When the gas-phase dissociative electron attachment e⁻ + GeH2(tBu) → GeH(tBu) + H⁻ is calculated with r2SCAN-D4//ωB97X-D3(BJ) (remark: not checked against measurements), the thermochemical threshold energy at 0 K is 1.90 eV.
We ran PBE0-D3(BJ)//ωB97X-D3(BJ) on the gas-phase dissociative electron attachment e⁻ + La(iPr-fmd) → La⁻ + iPr-fmd (iPr-fmd: N,N'-diisopropylformamidinato) (remark: not checked against measurements; a ground state's spin is unsure; an atom's spin-orbit lowering may be too small) and found that its thermochemical threshold energy at 0 K is 3.85 eV.
When the gas-phase ion-pair formation e⁻ + MeCpH → MeCp⁺ + H⁻ + e⁻ (parent molecule: 1-methylcyclopentadiene) is calculated with ωB97M-V//ωB97X-D3(BJ) (remark: not checked against measurements; a ground state's spin is unsure), the thermochemical threshold energy at 0 K is 10.62 eV.
When the gas-phase electron-impact dissociative ionization RuOCl + e⁻ → Cl⁺ + RuO + 2e⁻ is calculated with ωB97M-V//ωB97X-D3(BJ) (remark: not checked against measurements; a ground state's spin is unsure), the thermochemical threshold energy at 0 K is 16.64 eV.